The point defect Ti_Sb in orthorhombic Sb₂Se₃ (Pnma, orthorhombic) (4c site, 5-fold coordinated by selenium, average site–Se distance 2.84 Å) was studied in r²SCAN+rVV10 (remark: this charge state isn't settled), where its Ti–Se nearest-neighbour bond length for charge +1 equals 2.34 angstrom, its off-centre displacement of the Ti atom at charge +1 equals 0.59 angstrom, its Ti–Se nearest-neighbour bond length for charge 0 equals 2.40 angstrom, its off-centre displacement of the Ti atom at charge 0 equals 0.55 angstrom, its Ti–Se nearest-neighbour bond length for charge -2 equals 2.55 angstrom and its off-centre displacement of the Ti atom at charge -2 equals 0.26 angstrom.